DFT results

* Zr5MnAs3 (P63/mcm): r²SCAN + spin-orbit coupling magnetic anisotropy constant -0.14 MJ/m³, magnetic anisotropy energy -0.14 meV per magnetic atom
* Mg3ZrIr4 (#229): r2SCAN meta-GGA field gradient's asymmetry (Ir) 0.00, quadrupole coupling size (Ir) 226 MHz, highest NQR line (Ir) 113 MHz
* C3H4KN7O (#4), conduction-band electrons: r²SCAN + spin-orbit coupling (remark: The electrons are so heavy that they may hop rather than move in bands, which the calculation assumes) highest power factor over relaxation time (300 K) 5.4 ×10¹⁰ W/(m K² s)
* SrAu2Ga (#166): r2SCAN meta-GGA field gradient Vzz (Au) 22.6 ×10²¹ V/m², field gradient's asymmetry (Au) 0.00
* Au3Bi (#194): r2SCAN meta-GGA field gradient Vzz (Au) -9.13 ×10²¹ V/m², field gradient's asymmetry (Au) 0.50, quadrupole coupling size (Au) 121 MHz, highest NQR line (Au) 62.8 MHz
* Y2WIr3 (#194): r2SCAN meta-GGA field gradient Vzz (Ir) -14.0 ×10²¹ V/m², field gradient's asymmetry (Ir) 0.60
* Mg6HgCd2 (P-62m): r2SCAN meta-GGA field gradient Vzz (Hg) 22.2 ×10²¹ V/m², field gradient's asymmetry (Hg) 0.00, quadrupole coupling size (Hg) 208 MHz, highest NQR line (Hg) 104 MHz
* Sr3CrV2O9 (#164): HSE06 hybrid DFT sizes of the largest moments within atomic spheres (Cr) 2.49 μB, sizes of the largest moments within atomic spheres (V) 0.76 μB
* Cd2Ge2AsP3 (#5): r2SCAN meta-GGA rms displacement along one axis at 298 K (Cd) 0.115 Å, rms displacement along one axis at 298 K (Ge) 0.087 Å, rms displacement along one axis at 298 K (As) 0.093 Å, rms displacement along one axis at 298 K (P) 0.092 Å
* Zr3Ir2PdZnAl2 (#38): r2SCAN meta-GGA field gradient Vzz (Ir) 42.1 ×10²¹ V/m², field gradient's asymmetry (Ir) 0.14, quadrupole coupling size (Ir) 830 MHz, highest NQR line (Ir) 416 MHz
* La2Y3N4 (#12): r2SCAN meta-GGA resistivity times mean free path along worst axis 57.3 ×10⁻¹⁶ Ω m²
* AgSc(SO4)2 (#12), conduction-band electrons: HSE06 + spin-orbit coupling Seebeck coefficient at 900 K (doping 1e+18 per cm³) -790 μV/K, Seebeck coefficient at 900 K (doping 1e+19 per cm³) -592 μV/K, Seebeck coefficient at 900 K (doping 1e+20 per cm³) -394 μV/K, Seebeck coefficient at 900 K (doping 1e+21 per cm³) -199 μV/K
* BaEu2CoO5 (#71): r²SCAN+U reflectance (450 nm) 12 %, reflectance (550 nm) 12 %, reflectance (633 nm) 12 %, reflectance (650 nm) 11 %
* WO3 (#113), oxygen self-interstitial (O_i): r²SCAN with HSE06 band edges (remark: The perfect crystal gains by a distortion that a defect or a carrier set off in another calculation, so it is probably unstable at 0 K, and these numbers are for the undistorted form) zero phonon line (electron capture at charge +2) 1.25 eV, relaxation energy (electron capture at charge +2) 0.84 eV, mean phonon energy (electron capture at charge +2) 96 meV, classical barrier to nonradiative capture (electron capture at charge +2) 0.05 eV
* TiTa2Fe8Al (#156): r²SCAN + spin-orbit coupling magnetic anisotropy constant -1.00 MJ/m³, magnetic anisotropy energy -0.12 meV per magnetic atom
* Ag2CuCdCl6 (#1): r²SCAN shifted to the HSE06 gap direct absorption at 589 nm 24 per μm